tetragonal RhIr₂Al₃ (P4/mmm) by r2SCAN meta-GGA -> principal component of the electric field gradient at the iridium site -1.19 ×10²¹ V/m², asymmetry parameter of the electric field gradient at Ir 0.00, absolute value of the nuclear quadrupole coupling constant of iridium 23.5 MHz, Ir NQR frequency ν_NQR (highest line) 11.8 MHz
FeOs2Be3 (P63/mmc) by r2SCAN meta-GGA -> principal component of the electric field gradient at the osmium site 6.80 ×10²¹ V/m², asymmetry parameter of the electric field gradient at Os 0.00, absolute value of the nuclear quadrupole coupling constant of osmium 141 MHz, Os NQR frequency ν_NQR (highest line) 70.7 MHz
monoclinic Hg₂SO₄ (P2/c) by r2SCAN+rVV10 -> principal component of the electric field gradient at the mercury site -46.3 ×10²¹ V/m², asymmetry parameter of the electric field gradient at Hg 0.08, absolute value of the nuclear quadrupole coupling constant of mercury 433 MHz, Hg NQR frequency ν_NQR (highest line) 217 MHz
Zr2Pt (I4/mcm) by r2SCAN meta-GGA -> principal component of the electric field gradient at the platinum site -12.1 ×10²¹ V/m², asymmetry parameter of the electric field gradient at Pt 0.00
orthorhombic HfVIr (Imma) by r2SCAN meta-GGA -> principal component of the electric field gradient at the iridium site -11.1 ×10²¹ V/m², asymmetry parameter of the electric field gradient at Ir 0.76, absolute value of the nuclear quadrupole coupling constant of iridium 220 MHz, Ir NQR frequency ν_NQR (highest line) 120 MHz
rhombohedral Na₂AuAsI₆ (R3) by r2SCAN+rVV10 -> principal component of the electric field gradient at the gold site 40.6 ×10²¹ V/m², asymmetry parameter of the electric field gradient at Au 0.00, absolute value of the nuclear quadrupole coupling constant of gold 538 MHz, Au NQR frequency ν_NQR (highest line) 269 MHz
rhombohedral Ca₃NiPd₆Pt₂ (R3̄m) by r2SCAN meta-GGA -> principal component of the electric field gradient at the platinum site -6.17 ×10²¹ V/m², asymmetry parameter of the electric field gradient at Pt 0.00
monoclinic Ba₅Zn (C2/m) by r2SCAN meta-GGA -> principal component of the electric field gradient at the zinc site -1.88 ×10²¹ V/m², asymmetry parameter of the electric field gradient at Zn 0.50, absolute value of the nuclear quadrupole coupling constant of zinc 5.53 MHz, Zn NQR frequency ν_NQR (highest line) 1.59 MHz